We ran r2SCAN+rVV10 on a freestanding (110)-oriented tetragonal HfO2 (P42/nmc) thin film with a thickness of 6 cation layers (indexed on a 3.6 × 3.6 × 5.2 Å cell, with 1 × (O added as a peroxide) on each face per 26 Å² cell) (remark: not checked against measurements; it may have no barrier to the lower form; only metastable) and found that its abs. IP polar displacement, cations vs. anions, film center is 0.047 Å and its magnitude of the out-of-plane cation–anion polar displacement at the film center is 0.000 Å. When a freestanding (101)-oriented tetragonal ZrO2 (P42/nmc) thin film with a thickness of 5 cation layers (indexed on a 3.6 × 3.6 × 5.2 Å cell, with 4 × (O added as a peroxide) on each face per 45 Å² cell) is calculated with r2SCAN+rVV10 (remark: not checked against measurements), the abs. IP polar displacement, cations vs. anions, film center is 0.026 Å and the magnitude of the out-of-plane cation–anion polar displacement at the film center is 0.001 Å.